Simulation summary

| crystal | symmetry | observed | method | remark | result |
|---|---|---|---|---|---|
| Tl2SnS3 | C2/m | band gap = 1.44 eV (monoclinic), band gap = 1.44 eV (indirect) | HSE | - | computed lowest direct bandgap 1.48 eV; computed fundamental gap including spin–orbit effects 1.16 eV; computed minimum direct band gap with spin-orbit coupling 1.45 eV |
| monoclinic NaCaBrCl<sub>2</sub> | #11 | - | HSE | - | computed lowest direct bandgap 5.89 eV; computed fundamental gap including spin–orbit effects 5.79 eV |
| monoclinic NiTi<sub>2</sub>O<sub>5</sub> | #15 | - | r2SCAN+U | - | computed lowest direct bandgap 2.82 eV |
| Tl3AgMn2Cl8 | P-3m1 | - | HSE | - | computed lowest direct bandgap 4.21 eV; computed fundamental gap including spin–orbit effects 3.77 eV |
| triclinic Sm(NH<sub>2</sub>SO<sub>3</sub>)<sub>3</sub>·H<sub>2</sub>O | #2 | - | HSE | 4f levels left out | computed lowest direct bandgap 7.09 eV |
| triclinic C<sub>10</sub>H<sub>10</sub>F<sub>2</sub>S<sub>2</sub> | #2 | - | HSE | - | computed lowest direct bandgap 4.21 eV; computed fundamental gap including spin–orbit effects 4.21 eV |
| monoclinic Rb<sub>2</sub>KUBr<sub>8</sub> | #10 | - | r2SCAN+U | - | computed lowest direct bandgap 0.36 eV; computed fundamental gap including spin–orbit effects 0.22 eV |
| monoclinic Ca<sub>2</sub>GaTaO<sub>6</sub> | #14 | - | HSE | - | computed lowest direct bandgap 6.19 eV; computed fundamental gap including spin–orbit effects 6.02 eV; computed minimum direct band gap with spin-orbit coupling 6.11 eV |